DFT results

Al2 As3 Ga1 (11-20) (P3m1), thickness t = 4.0 Å by PBE0@PBE → electron affinity 3.09 eV
Gd1 N3 Y2 (11-20) (P-3m1), thickness t = 6.9 Å by DFT-PBEsol → electron affinity 1.92 eV
Cu1 Sb1 Sr1 (11-20) (P6_3/mmc), thickness t = 4.5 Å by DFT-PBEsol → electron affinity 2.81 eV
Pb2 S1 Se1 (11-20) (P3m1), thickness t = 8.4 Å by TPSS → electron affinity 3.51 eV
Cd1 Mg1 S4 Zn2 (11-20) (P3m1), thickness t = 7.8 Å by DFT-PBE → electron affinity 3.44 eV
Al1 As2 Ga3 P2 (010) (Cm), thickness t = 3.9 Å by DFT-PBEsol → electron affinity 3.78 eV
CdCl2-type CoCl2 (R-3m), two-dimensional structure, 3 monolayers by WC → electron affinity 6.02 eV
B1 P1 (P6_3/mmc), two-dimensional structure, 3 monolayers by DFT-HSE06 → electron affinity 4.91 eV